Sc₄N₂Se₃ in C2/m, monoclinic, (010)-oriented surface, 7.3 Å thick layer / PET-OMAD-S (machine-learned potential) / surface energy γ: 1.11 J/m²
CdZn4O5 in I-4, (100) surface, 3.7 Å film / optPBE-vdW (remark: doubtful: it includes the strain energy of another functional's geometry) / surface energy γ: 1.82 J/m²